Simulation summary

reactant complex of the gas-phase ligand exchange Ni(acac)2 + AlCl3 → Ni(acac)Cl + Al(acac)Cl2, triplet; acac: acetylacetonate
functional: ωB97X-D3(BJ)
length of the Ni–O bond that is cleaved in the reaction: 1.99 angstrom
Mayer bond order (MBO) of the Ni–O bond cleaved during the reaction: 0.65
length of the Al–Cl bond that is cleaved in the reaction: 2.15 angstrom
Mayer bond order (MBO) of the Al–Cl bond cleaved during the reaction: 1.01
r_Ni–Cl (bond formed during the reaction): 2.67 angstrom
Mayer bond order of the Ni–Cl bond formed in the reaction: 0.24

transition state of the gas-phase ligand exchange Ni(acac)2 + AlH3 → NiH(acac) + AlH2(acac), triplet path, step 2 of 2; acac: acetylacetonate
functional: ωB97X-D3(BJ)
length of the Ni–O bond that is cleaved in the reaction: 2.09 angstrom
Mayer bond order (MBO) of the Ni–O bond cleaved during the reaction: 0.27
length of the Al–H bond that is cleaved in the reaction: 1.71 angstrom
Mayer bond order (MBO) of the Al–H bond cleaved during the reaction: 0.58
r_Ni–H (bond formed during the reaction): 1.72 angstrom
Mayer bond order of the Ni–H bond formed in the reaction: 0.41

gaseous NiO, name: nickel monoxide
functional: ωB97X-D3(BJ)
d(Ni–O): 1.613 angstrom

gas-phase protolysis Ni(acac)2 + CH3OH → Ni(CH3O)(acac) + Hacac, Hacac: acetylacetone (enol), acac: acetylacetonate
functional: ωB97X-D3(BJ)
length of the newly formed Ni–O bond in the first product: 1.75 angstrom
Ni–O Mayer bond order in the first product (new bond): 1.02
Hirshfeld stockholder charge on the first product's nickel atom: 0.42 e
length of the new hydrogen–oxygen bond in the second reaction product: 1.01 angstrom
Mayer's bond order for the new hydrogen-oxygen bond in the second-listed product: 0.86

gas-phase protolysis Ni(CH2CHCH2)Cp + HCOOH → Ni(HCOO)Cp + CH3CHCH2
functional: ωB97X-D3(BJ)
length of the newly formed Ni–O bond in the first product: 2.05 angstrom
Ni–O Mayer bond order in the first product (new bond): 0.95
Hirshfeld stockholder charge on the first product's nickel atom: 0.33 e
length of the new hydrogen–carbon bond in the second reaction product: 1.10 angstrom
Mayer's bond order for the new hydrogen-carbon bond in the second-listed product: 0.96

gaseous Ni(dmamp)⁻, triplet, anion of: (1-dimethylamino-2-methyl-2-propoxo)nickel
functional: ωB97X-D3(BJ)
remark: a ground state's spin is unsure
d(Ni–O): 1.948 angstrom
d(Ni–N): 2.157 angstrom
angle subtended at Ni by N and O: 86 degrees

intermediate of the gas-phase ligand exchange Ni(acac)2 + BH3 → NiH(acac) + BH2OC(CH3)(CHC(CH3)(O)), triplet, with both the old and the new bonds; acac: acetylacetonate
functional: ωB97X-D3(BJ)
length of the Ni–O bond that is cleaved in the reaction: 1.97 angstrom
Mayer bond order (MBO) of the Ni–O bond cleaved during the reaction: 0.69
length of the B–H bond that is cleaved in the reaction: 1.27 angstrom
Mayer bond order (MBO) of the B–H bond cleaved during the reaction: 0.77
r_Ni–H (bond formed during the reaction): 1.95 angstrom
Mayer bond order of the Ni–H bond formed in the reaction: 0.24

gas-phase ligand exchange Ni(acac)2 + AlCl3 → Ni(acac)Cl + Al(acac)Cl2, acac: acetylacetonate
functional: ωB97X-D3(BJ)
remark: a ground state's spin is unsure
Ni–O interatomic distance for the bond that reacts in the first reactant: 1.93 angstrom
Mayer's bond order for the reacting nickel-oxygen bond in the first-listed reactant: 1.03
Ni Hirshfeld charge (first reactant): 0.42 e

reactant complex of the gas-phase protolysis Ni(acac)2 + CH3OH → Ni(CH3O)(acac) + Hacac, triplet; Hacac: acetylacetone (enol), acac: acetylacetonate
functional: ωB97X-V
length of the Ni–O bond that is cleaved in the reaction: 1.97 angstrom
Mayer bond order (MBO) of the Ni–O bond cleaved during the reaction: 0.90
length of the H–O bond that is cleaved in the reaction: 0.97 angstrom
Mayer bond order (MBO) of the H–O bond cleaved during the reaction: 0.94
r_Ni–O (bond formed during the reaction): 2.12 angstrom
Mayer bond order of the Ni–O bond formed in the reaction: 0.30

the gas-phase protolysis Ni(CH2CHCH2)2 + HCOOH → Ni(CH2CHCH2)(HCOO) + CH3CHCH2
functional: ωB97X-D3(BJ)
length of the newly formed Ni–O bond in the first product: 1.97 angstrom
Ni–O Mayer bond order in the first product (new bond): 0.99
Hirshfeld stockholder charge on the first product's nickel atom: 0.18 e
length of the new hydrogen–carbon bond in the second reaction product: 1.10 angstrom
Mayer's bond order for the new hydrogen-carbon bond in the second-listed product: 0.96